Crystal  System  Method  Remark  Vertical ionization energy from occupied level 8 (counted from the HOMO, degenerate levels as one) [eV]  Vertical ionization energy from occupied level 9 (counted from the HOMO, degenerate levels as one) [eV]
gaseous AlH2(NHMe)  name: dihydrido(methylamido)aluminium  G0W0@ωB97X-D3(BJ)//ωB97X-D3(BJ)  not checked against measurements  21.7  27.0
gaseous SnMe3(GeH3)  name: (germyl)trimethyltin  G0W0@ωB97X-D3(BJ)//ωB97X-D3(BJ)  not checked against measurements  21.9  22.4